DFT results

AuAg2 (space group P-3m1), (10-11) surface, 4.8 Å film | revPBE | D(E) averaged from about 0.2 eV below to about 0.2 eV above E_F: 0.312 states/eV per atom
CdMgSSe (space group #156), Se_S× center, 36-atom supercell, referenced to the pure elements | r2SCAN+D3(BJ)-ATM | formation energy: 0.36 eV
Cd3Br4Cl2 (space group P-1), sheet, 2 layers | rev-vdW-DF2 | VBM depth below vacuum: 7.48 eV
Co2AsSb (space group Cm), (010) surface, 5.5 Å film | r²SCAN | workfunction: 4.76 eV
Bi2Sb2SeTe5 (space group #6) | rev-vdW-DF2 (remark: doubtful: the gap is so narrow that the bands may be inverted) | CBM effective mass: 0.12 m_e
CoCuMoNi(100) surface (space group #119), film 7.2 angstroms in thickness | GGA-PBE | workfunction: 4.70 eV
AlAs2Ga(11-20) surface (space group #156), film 8.0 angstroms in thickness | HSE | CBM depth below vacuum: 3.67 eV
1T-PtS2, I_S center, 1-in-18 replacement | optB88-vdW | calculated largest E_g near the Fermi energy: 0.302 eV | calculated HOMO-LUMO gap: 0.000 eV; vs experimental value: undoped PtS2 (P-3m1): band gap 0.95 eV (layer-type structure)
C5Ta4W(100) surface (space group #87), film 10.6 angstroms in thickness | GGA-PBE | D(E) averaged from about 0.2 eV below to about 0.2 eV above E_F: 0.330 states/eV per atom
O2Si (space group #5), V_O× center (site 1 of 5), in the oxygen-rich limit, using a cell of 24 atoms | rSCAN (remark: doubtful: it includes the strain energy of another functional's geometry) | formation energy: 6.08 eV
1T-SSeSn, freestanding sheet, N = 2 layers | PBEsol+D3(BJ) | hole effective mass m_h* harmonically averaged over directions: 0.392 m_e
AuTl2 (space group #140), V_Au× center, 24 atoms/cell | r²SCAN | D(E) averaged from about 0.4 eV below to about 0.4 eV above E_F: 0.442 states/eV per atom
AlGaO3(11-20) surface (space group #161), film 7.3 angstroms in thickness | DFT-LDA | CBM depth below vacuum: 4.98 eV
CdHg3Se4 (space group P-42m), neutral Hg vacancy (site 2 of 2), under -0.5% of biaxial strain in the (001) plane, 32-atom cell | PBEsol+D3 | calculated HOMO-LUMO gap: 0.000 eV
Fe3GaO6 (space group R3) | GGA-PBE | largest single-site spin moment (m_max): 3.781 Bohr magnetons
CdGeO6SnZn (space group #146) | SevenNet-0 (machine-learned potential) | elastic tensor component C44: 22.91 GPa | Γ-point frequency of the computational cell's topmost phonon branch: 610.3 1/cm | VRH Poisson's ratio: 0.312 | v_L (polycrystal): 4.806 km/s | isotropic aggregate V_S: 2.514 km/s | elastic Debye temperature θ_D: 358.5 K
ilmenite-type GeO3Zn (space group #148), In_Zn center, 1-in-8 replacement | GGA-PBE | length of lattice vector a: 5.091 Å | lattice parameter c: 14.27 Å | average of the 3 shortest interatomic distances from the doping site: 2.131 Å | change in cell volume per atom: 3.185 %
BrIK2 (space group #123), Te_I center, 1-in-8 replacement | GGA-PBE | calculated largest E_g near the Fermi energy: 2.385 eV | calculated HOMO-LUMO gap: 0.000 eV
Ge2HfO8Ti (space group #119), Ga_Ge center (site 1 of 2), 1-in-4 replacement | DFT-LDA | total magnetization of the cell: 0.942 Bohr magnetons | largest single-site spin moment (m_max): 0.092 Bohr magnetons
A15 V3Si (space group Pm-3n), neutral Si-on-V antisite, 32-atom cell | r²SCAN | D(E) averaged from about 0.4 eV below to about 0.4 eV above E_F: 0.977 states/eV per atom
epsilon-GaSe, freestanding sheet, N = 2 layers | PBE+D3(BJ) | CBM depth below vacuum: 3.95 eV; vs experimental value: GaSe (phase not stated): electron affinity 3.35 eV
AlN, sheet | GGA-PBE | length of lattice vector a: 3.129 Å | avg. NN distance r_NN: 1.807 Å | distance between the outermost atomic planes: 0.000 Å | mean separation ⟨d⟩ between aluminum and its 3 closest neighbors: 1.807 Å
HgSeSnTe (space group #6), in-plane biaxial strain of -1.6%, (100)-oriented, i.e. {100} in the tetragonal setting | DFT-LDA | D(E) averaged from about 0.4 eV below to about 0.4 eV above E_F: 0.380 states/eV per atom
B3 AlSb(110) surface, film 6.6 angstroms in thickness | HSE06@PBE | CBM depth below vacuum: 4.61 eV; vs experimental value: electron affinity 3.6 eV (single crystal, (110) face, 300 K)